Calculated properties

- Ta2HfCN2 in P3m1: DFT (PBEsol) lowest optical phonon frequency at Γ (imaginary shown as negative) 99.97 cm^-1
- Mo3VN4 in P-6m2: DFT-LDA (remark: doubtful: it includes the strain energy of another functional's geometry) formation energy -0.96 eV per atom
- Mg3Sb2 in P-3m1, at 2 GPa: DFT (PBEsol) (remark: without LO-TO splitting) maximum zone-center phonon frequency (no LO-TO splitting) 256 cm^-1
- Pt2Mo in Immm: DFT (r2SCAN) formation energy -0.39 eV per atom
- AlIn2N3 in P-3m1: WC calculated electronic band gap 1.14 eV
- RuPdGe in F-43m: DFT (PBEsol) formation energy -0.14 eV per atom
- ScH2 in Fm-3m, on the lattice of TiH2: DFT-LDA calculated electronic band gap 0.00 eV
- Au5Cd in F-43m: PBE+D3(BJ) (remark: doubtful: it includes the strain energy of another functional's geometry) formation energy 0.05 eV per atom